[a collision-limit estimate on PBE0-D3(BJ)] gas-phase reaction HfFCl3 → HfFCl2 + Cl (remark: not checked against measurements): log10 of the upper limit to the high-pressure-limit rate constant (s⁻¹) at 200 °C = -38.0, log10 of the upper limit to the high-pressure-limit rate constant (s⁻¹) at 300 °C = -28.4, log10 of the upper limit to the high-pressure-limit rate constant (s⁻¹) at 400 °C = -21.7
[r2SCAN] amorphous indium zinc oxide (5:1 In:Zn) with one O replaced by N, avg. over sites (remark: a learned potential made the glass; not checked against measurements, and a related check on crystals missed; a single hole may be bound too weakly): effective correlation energy U_eff = 0.27 eV